Calculated properties

COTe (R3m), +1% uniaxial strain along [11-20] by optB88-vdW → volume 27.0 Å³ per atom
Hg2Mg3S3Te2 (I-4m2, No. 119) by PET-MAD-S 1.6 (machine-learned potential) → volume 27.8 Å³ per atom
Cd3S2Se (R3m, No. 160) by DFT (LDA) → volume 25.2 Å³ per atom
MgHg3CdSe5 (C222_1, No. 20) by MACE-MPA-0 (machine-learned potential) → volume 30.1 Å³ per atom